First-principles data

tetragonal TaNb2In (P4_2/mmc) | r²SCAN | volume: 18.7 Å^3/atom